First-principles data

WC predicts that WCrSi4 [Cmmm, orthorhombic] (+0.8% biaxial strain parallel to (001)) has a DOS near E_F (about ±0.2 eV) of 0.111 states/eV per atom.

DFT-PBE gives NbGe2 [I4/mmm] (on the lattice of NbSi2) a DOS near E_F (about ±0.2 eV) of 0.300 states/eV per atom and a Fermi velocity averaged over the Fermi surface of 7.082 10⁵ m/s.